First-principles data

orthorhombic Ca2AgSi3 (No. 69) was studied in DFT (PBE), where its crystallographic density Dx equals 3.47 g/cm³, its signed distance to the hull of all other phases (positive above) equals -66 meV atom⁻¹, its E_coh equals 3.80 eV per atom and its N(EF) equals 0.16 per eV per atom.

Within r2SCAN meta-GGA, CsKO (Cmcm) is found to have a crystallographic density Dx of 4.09 g/cm³, a signed distance to the hull of all other phases (positive above) of 119 meV atom⁻¹ and an E_coh of 2.48 eV per atom.